With HSE, we obtain for a neutral lanthanum vacancy defect (VLa) (5-fold site) in rhombohedral La8As3P3N in R-3m, no. 166 (30-atom cell, from the pure elements) (remark: doubtful: it includes the strain energy of another functional's geometry) a defect formation enthalpy ΔH_f of 3.3 eV.